Simulation summary

r2SCAN run on A15 V3Ga in Pm-3n finished: colour parameter L* = 80, CIE a* = -2, b* = 1, C* value in CIELAB color space = 2
r2SCAN+rVV10 run on CrHf3Se8 in R-3m finished: absolute value of the nuclear quadrupole coupling constant of hafnium = 437 MHz, highest-frequency Hf NQR line = 88.1 MHz
r2SCAN run on LiCaYS3 in C2/m finished: absolute value of the nuclear quadrupole coupling constant of calcium = 1.36 MHz, highest-frequency Ca NQR line = 0.280 MHz, electric field gradient (EFG) V_zz at yttrium nuclei = 0.41 ×10²¹ V/m², quadrupole asymmetry parameter for yttrium = 0.47
r2SCAN run on K2(OH)Cl in P21/m finished: energy above hull (E_hull) = 8 meV per atom, cohesion energy = 3.39 eV atom⁻¹, crystal density = 2.07 g/cm3